formula & space group & system & theory & remark & result \\
\hline
rhombohedral Sb$_2$Te$_3$ & - & carbon-on-tellurium substitution, on the 6c site with 3 Sb neighbours at a mean 3.00 Å, with the pure elements as reservoirs & rev-vdW-DF2 with HSE06 band edges & an unsure finite-size correction; not checked against measurements & defect formation energy E^f for a mid-gap Fermi level 3.47 eV; preferred defect charge q with the electron chemical potential at mid-gap -2 e \\
Cl_O in a-InGaZnO$_4$ & - & at an O site originally bonded to Ga at 1.93 Å, Zn at 1.95 Å, Ga at 1.97 Å & DD-PBE0 & a learned potential made the glass; not checked against measurements; one site in one model; includes a lasting rearrangement of the glass & charge-state transition level (+/-) under the CBM -0.59 eV \\
α-cristobalite SiO$_2$ (101) with silanol number α$_{OH}$ = 4.9 nm⁻² (single silanols) & - & I atom (in HHfI2S; bonded to Hf; one of 2 alike) of the adsorbed product of the step O-HfI3* + H2S → O-HfI2(SH)* + HI (earlier: HfI4 binds at O-H and loses I as HI), coverage 0.61 per nm² & r2SCAN+rVV10 & the product may have lower forms & r(I-Hf) 2.71 Å; vertical offset Δz from the highest non-H atom of the pre-adsorption surface 2.9 Å \\
IrAl & Pm-3m & free-standing 0.64 nm thick (110) film, 3 atomic layers, 300 K, current along [1-10] & PBEsol on rescaled r2SCAN geometries & not checked against measurements & ballistic electrical conductance per unit transverse length 7.07 G₀/nm; specific ballistic conductance G$_b$/A 0.864 ×10¹⁵ S/m²; Sharvin conductance per unit area relative to the bulk value 2.69; σ/σ$_{bulk}$ in the constant relaxation time approximation with τ = τ$_{bulk}$ 2.01 \\
beta-Si$_3$N$_4$ & P6$_3$/m & carbon interstitial, charge +3, spin 1/2, about Cs symmetry, nucleus: N with 1 C at 1.41 Å and 2 Si at 1.73 Å, 1.41 Å from the atom with the most spin & DD-PBE0 on HSE06 geometries & - & isotropic hyperfine parameter A$_{iso}$ of ¹⁴N 16.8 MHz; dipolar hyperfine coupling T of ¹⁴N (A∥ = A$_{iso}$ + 2T) 7.68 MHz; ¹⁴N nuclear quadrupole coupling constant 2.35 MHz; Voronoi spin population of the atom 0.139 electrons \\
clean ruthenium (0001) surface & - & reaction RuO4 → RuO4* (between the inhibitors) at a full inhibitor layer of butanethiol (bound by BuSH → C4H9S* + ½ H2; 5.7 per nm²), 1.57 nm² cell, gas at 10 Pa & transition-state theory on optB88-vdW//r2SCAN+rVV10 & not checked against measurements; each molecule is taken to wait as the bound ion; from a constrained structure, not a true saddle; the adsorbed precursor is ionized, so this holds only at about one per cell; the inhibitors move aside, over an unknown barrier; the top may be a constrained point on the way into the layer; with estimated vibrations & lg(k/s⁻¹) for the reaction starting from the adsorbed state, 250 °C -1.3 \\
CHC(ads) layer on TaN(10$\bar{1}$1) (ε phase, N-term.) & - & 1.12 nm² cell & r2SCAN+rVV10//rev-vdW-DF2 & not checked against measurements; at best metastable in rev-vdW-DF2 & average formation energy per adsorbate with respect to CH$_4$ and H$_2$ gases, 8.9 adsorbates/nm² 3.69 eV; average formation energy per adsorbate with respect to CH$_4$ and H$_2$ gases, 10.7 adsorbates/nm² 3.90 eV \\
aqueous half-reaction [MoO2F3(OH)]²⁻ + e⁻ ⇌ [MoO2F3(OH)]³⁻ & - & - & r2SCAN-D4/SMD//B3LYP-D4 with 12 explicit outer waters & the method's mean absolute error on like measurements is 0.30 V & E° vs SHE -0.80 V \\
amorphous AlN & - & one Ne atom, at one cell's lowest site, centred 2.34 Å from the nearest atom of the undisturbed glass, closest contact Ne to Al 2.41 Å & PBE0-D3(BJ) on r2SCAN+rVV10 geometries & not checked against measurements; a learned potential made the glass & ΔE$_{sol}$ (free gas → dissolved state, negative if exothermic) 1.27 eV \\
otherwise H-covered Si(001)-2×1 & - & band of the Si-H stretch of SiH bonded to Cl and two Si (one mode per cell) at the reacting site before the step Cl* + H* → HCl(g) (with both atoms from the first of two neighbouring top atoms that aren't dimerised (SiH-Cl and SiH-H); each site atom also has an outer H), 2.4 nm² cell & rev-vdW-DF2 & not checked against measurements & IR intensity per cell from the dynamic dipole normal to the surface 0.0 km/mol \\
m-phase HfO$_2$ (P21/c) containing gadolinium at 12.5% and tantalum at 12.5% of all cations & - & stress-free, one quasi-random Hf24Gd4Ta4O64 cell & LDA & not checked against measurements & mean electronic dielectric constant 5.10 \\
amorphous Ta50N32O18 & - & - & r2SCAN & not checked against measurements; a learned potential made the glass & density 13.16 g/cm³; rough bulk modulus 230 GPa \\